{"formula": "InGaZnO4 (amorphous)", "case": "O atom (bonded to 2 Ga and 1 Zn; to 1 In, 2 Ga and 2 Zn without the defect; 2.70 Å from the defect) at an O vacancy (charge +2; the missing O was bonded to 2 In and 1 Ga; nearest metals Ga at 2.4 Å, In at 2.5 Å, In at 2.5 Å, Ga at 3.0 Å and Zn at 3.1 Å)", "xc": "r2SCAN meta-GGA", "remark": "not checked against measurements; a learned potential made the glass; without the cell's charged background, about 0.2 eV higher per unit of positive charge; with the core hole its sign may differ", "O 1s XPS binding energy shift (initial-state approximation) referenced to the mean of all O sites in the defect-free film [eV]": 0.22, "ΔE_B(O 1s, initial state) with respect to the same site in the defect-free cell [eV]": 0.32}